Calculations on tetragonal Sc2ZrAg2Cd (P4/mmm) with r2SCAN meta-GGA yield a density of 6.82 g cm⁻³, a signed distance to the hull of all other phases (positive above) of 63 meV/atom, a cohesive energy per atom of 3.62 eV per atom and a density of states at the Fermi energy of 0.66 per eV per atom.
With r²SCAN+U, we obtain for monoclinic Ni2V4O9 (Cc) a density of 5.22 g cm⁻³ and a signed distance to the hull of all other phases (positive above) of 29 meV/atom.
With r2SCAN meta-GGA, we obtain for hexagonal Ca2Ni12Si7 (P-6) a density of 6.16 g cm⁻³, a signed distance to the hull of all other phases (positive above) of 24 meV/atom, a cohesive energy per atom of 4.97 eV per atom and a density of states at the Fermi energy of 0.56 per eV per atom.
Calculations on trigonal Hf36O (P3m1) (no spin) with r2SCAN meta-GGA yield a density of 13.15 g cm⁻³, a cohesive energy per atom of 6.40 eV per atom and a density of states at the Fermi energy of 0.615 per eV per atom.
With r²SCAN+rVV10, we obtain for monoclinic ZnTiNb2O8 (C2/c) a density of 5.40 g cm⁻³, a signed distance to the hull of all other phases (positive above) of 3 meV/atom and a cohesive energy per atom of 6.42 eV per atom.
Calculations on rhombohedral Sc8CN3 (R-3m) with r²SCAN+rVV10 yield a density of 3.53 g cm⁻³, a signed distance to the hull of all other phases (positive above) of 27 meV/atom, a cohesive energy per atom of 5.91 eV per atom and a density of states at the Fermi energy of 0.58 per eV per atom.
With r²SCAN+rVV10, we obtain for monoclinic HfSnO4 (P2/c) a density of 8.34 g cm⁻³, a signed distance to the hull of all other phases (positive above) of 33 meV/atom and a cohesive energy per atom of 6.47 eV per atom.
Calculations on hexagonal Y3PtAl3Ge2 (P-62m) with r2SCAN meta-GGA yield a density of 6.42 g cm⁻³, a signed distance to the hull of all other phases (positive above) of -10 meV/atom, a cohesive energy per atom of 5.05 eV per atom and a density of states at the Fermi energy of 0.44 per eV per atom.
Calculations on SrV4O9 (P4/n) with r²SCAN+rVV10 yield a density of 4.07 g cm⁻³, a signed distance to the hull of all other phases (positive above) of 47 meV/atom and a cohesive energy per atom of 6.19 eV per atom.
Experiment gives MoB (Cmcm) a density of 8.4 g/cm³ (β). With r²SCAN+rVV10, we obtain for orthorhombic MoB a density of 8.65 g cm⁻³, a signed distance to the hull of all other phases (positive above) of 12 meV/atom, a cohesive energy per atom of 6.68 eV per atom and a density of states at the Fermi energy of 0.42 per eV per atom.
With r2SCAN meta-GGA, we obtain for Ru2Pt3 (I4/mmm) a density of 17.96 g cm⁻³, a signed distance to the hull of all other phases (positive above) of -2 meV/atom, a cohesive energy per atom of 5.96 eV per atom and a density of states at the Fermi energy of 0.98 per eV per atom.
With r2SCAN meta-GGA, we obtain for tetragonal MgAuZn2 (I4/mmm) a density of 9.33 g cm⁻³, a signed distance to the hull of all other phases (positive above) of 57 meV/atom, a cohesive energy per atom of 2.28 eV per atom and a density of states at the Fermi energy of 0.19 per eV per atom.
Calculations on triclinic SrCa11(O2)6F12 (P1) with r2SCAN meta-GGA yield a density of 3.30 g cm⁻³, a signed distance to the hull of all other phases (positive above) of 13 meV/atom and a cohesive energy per atom of 5.12 eV per atom.
Calculations on trigonal ZnHfN2 (P3m1) with r2SCAN meta-GGA yield a density of 9.37 g cm⁻³, a signed distance to the hull of all other phases (positive above) of -69 meV/atom and a cohesive energy per atom of 5.53 eV per atom.
Calculations on rhombohedral Sn7RuO16 (R-3) with r²SCANh yield a density of 7.62 g cm⁻³ and a signed distance to the hull of all other phases (positive above) of 120 meV/atom.
With PBE0, we obtain for monoclinic Lu8Y7FeO16(O2)8 (Cm) a density of 7.28 g cm⁻³ and a signed distance to the hull of all other phases (positive above) of 64 meV/atom.
With r2SCAN meta-GGA, we obtain for AlTi2O5 (Cmcm) a density of 3.88 g cm⁻³, a signed distance to the hull of all other phases (positive above) of 28 meV/atom and a cohesive energy per atom of 6.65 eV per atom.
Calculations on monoclinic Ag7Sn3 (P21/m) with r²SCAN+rVV10 yield a density of 9.71 g cm⁻³, a signed distance to the hull of all other phases (positive above) of 32 meV/atom, a cohesive energy per atom of 3.23 eV per atom and a density of states at the Fermi energy of 0.22 per eV per atom.
Experiment gives Nb2GeC (P63/mmc) a density of 7.7 g/cm³ (theoretical density from lattice parameters). With r2SCAN meta-GGA, we obtain for MAX-phase Nb2GeC (no spin) a density of 7.82 g cm⁻³, a cohesive energy per atom of 6.69 eV per atom and a density of states at the Fermi energy of 0.326 per eV per atom.
Calculations on cubic ErInF6 (Fm-3m) with r²SCAN+rVV10 yield a density of 4.42 g cm⁻³ and a signed distance to the hull of all other phases (positive above) of 90 meV/atom.
Calculations on monoclinic Mg15OsSi16O48 (Cm) with r2SCAN meta-GGA yield a density of 4.47 g cm⁻³, a signed distance to the hull of all other phases (positive above) of 299 meV/atom and a cohesive energy per atom of 5.77 eV per atom.
Calculations on orthorhombic Sr2ZnAl (Amm2) with r2SCAN meta-GGA yield a density of 3.43 g cm⁻³, a signed distance to the hull of all other phases (positive above) of 31 meV/atom, a cohesive energy per atom of 2.36 eV per atom and a density of states at the Fermi energy of 0.73 per eV per atom.
With r2SCAN meta-GGA, we obtain for cubic Si3As4 (P-43m) a density of 4.20 g cm⁻³, a signed distance to the hull of all other phases (positive above) of 68 meV/atom and a cohesive energy per atom of 3.68 eV per atom.
Calculations on tetragonal Ba2AgAl7 (P4mm) with r2SCAN meta-GGA yield a density of 4.04 g cm⁻³, a signed distance to the hull of all other phases (positive above) of 10 meV/atom, a cohesive energy per atom of 3.49 eV per atom and a density of states at the Fermi energy of 0.32 per eV per atom.
Calculations on triclinic Cu8Sn3TaS12 (P1) with B3LYP yield a density of 4.62 g cm⁻³ and a signed distance to the hull of all other phases (positive above) of 69 meV/atom.
With PBE0, we obtain for trigonal K8Li8Pb7VF48 (P312) a density of 3.88 g cm⁻³ and a signed distance to the hull of all other phases (positive above) of 0 meV/atom.
Experiment gives GdScO3 (perovskite, Pnma) a density of 6.638 g/cm³ (from unit-cell volume). With r2SCAN meta-GGA, we obtain for hexagonal GdScO3 (P63cm) a density of 6.04 g cm⁻³, a signed distance to the hull of all other phases (positive above) of 29 meV/atom and a cohesive energy per atom of 7.09 eV per atom.
With r²SCAN+rVV10, we obtain for K5AgO2Se (P4/mmm) a density of 2.75 g cm⁻³, a signed distance to the hull of all other phases (positive above) of -10 meV/atom and a cohesive energy per atom of 2.97 eV per atom.
With r2SCAN meta-GGA, we obtain for Nb7Fe6 (R-3m) a density of 8.39 g cm⁻³, a signed distance to the hull of all other phases (positive above) of 11 meV/atom, a cohesive energy per atom of 5.62 eV per atom and a density of states at the Fermi energy of 0.72 per eV per atom.
Calculations on orthorhombic TiNiSi with r2SCAN meta-GGA yield a density of 5.75 g cm⁻³, a signed distance to the hull of all other phases (positive above) of -81 meV/atom, a cohesive energy per atom of 5.54 eV per atom and a density of states at the Fermi energy of 0.12 per eV per atom.
With r²SCAN+U, we obtain for α-CoV2O6 (C2/m) a density of 4.24 g cm⁻³ and a signed distance to the hull of all other phases (positive above) of -5 meV/atom.
Calculations on orthorhombic Fe5B6 (Cmmm) with r²SCAN+rVV10 yield a density of 6.64 g cm⁻³, a signed distance to the hull of all other phases (positive above) of 53 meV/atom, a cohesive energy per atom of 5.88 eV per atom and a density of states at the Fermi energy of 0.46 per eV per atom.